We ran BEEF-vdW on monoclinic Ga3AlSb2PN (space group Pm, #6) and found that its mean atomic volume is 22 Å^3/atom.

When tetragonal TiPd2Sn (space group P4/mmm, #123) is calculated with PET-OMAD-S (machine-learned potential) (remark: without LO-TO splitting), the highest optical phonon frequency at Γ is 235 cm-1.

We ran HSE06 on Al4GaAs5 (space group Imm2) (remark: doubtful: it includes the strain energy of another functional's geometry) and found that its E_form is -0.6 eV/atom.

When tetragonal YZrZn2 (space group P4/mmm, #123) is calculated with GGA-PBEsol, the orientationally averaged ρλ figure of merit is 16.50 10⁻¹⁶ Ω m², the ρλ perpendicular to the c-axis is 14.92 10⁻¹⁶ Ω m², the ρ × λ parallel to the c axis is 20.95 10⁻¹⁶ Ω m², the Poisson's ratio (Voigt–Reuss–Hill average) is 0.314, the longitudinal acoustic velocity (polycrystalline average) is 4.577 km/s and the polycrystalline transverse sound velocity is 2.382 km/s.

When trigonal SnGe4C (space group P3m1, #156) is calculated with PET-OMAD-S (machine-learned potential), the G_VRH is 30.16 GPa, the aggregate Young's modulus Y (VRH) is 78.92 GPa, the elastic modulus C11 is 98.15 GPa, the elastic modulus C12 is 45.40 GPa, the elastic modulus C13 is 48.79 GPa and the elastic modulus C33 is 146.9 GPa.

We ran GGA-PBEsol on monoclinic InGaAlN3 (space group Cm, #8) (-0.8% (010) biaxial strain) and found that its calculated smallest valence-to-conduction band gap at the same k-point is 1.349 eV.

We ran PET-OMat-S (machine-learned potential) on orthorhombic HfZr2Pt3Ni3Zn3 (space group Imm2, #44) and found that its highest zone-center phonon frequency of the computed cell is 201.0 cm-1.

When wolframite-type ScTaO4 (space group P2/c, #13) (+1.5% (010) biaxial strain) is calculated with HSE06, the calculated smallest valence-to-conduction band gap at the same k-point is 5.643 eV, the strain energy per atom is 5.536 meV/atom and the average in-plane stress (tensile positive) is 5.055 GPa.

We ran GGA-PBEsol on tetragonal TiWZn4 (space group P4/mmm, #123) and found that its ρ × λ parallel to the c axis is 25.95 10⁻¹⁶ Ω m².

We ran r²SCAN on L21 HfCo2Sn and found that its E_form is -0.4 eV/atom.

We ran HSE06 on Hf3Ru (space group Immm) and found that its calculated E_gap is 0.0 eV.

We ran HSE06+D3 on trigonal ZrAs2O6F2 (space group P-3m1, #164) (at 6 GPa) (remark: without LO-TO splitting) and found that its highest optical phonon frequency at Γ is 1066 cm-1.